formula; case; method; remark; TS energy relative to separated reactants [eV]; activation barrier from the adsorbed state [eV]
amorphous HfO2 surface bearing 6.7 OH groups per nm²; "reaction [C6H4N3]* + HfCp(NMe2)3 → NMe2* + [C6H4N3]Hf(C5H5)(NMe2)2* (HfCp(NMe2)3 = (cyclopentadienyl)tris(dimethylamido)hafnium) at a full inhibitor layer of benzotriazole (bound by benzotriazole + OH* → C6H4N3* + H2O; 4.2 per nm²), cell footprint 1.19 nm²"; optB88-vdW//r2SCAN+rVV10; "not checked against measurements; a higher saddle may lie on the way; from a constrained structure, not a true saddle; one patch of a glass that a learned potential made"; 1.64; 2.83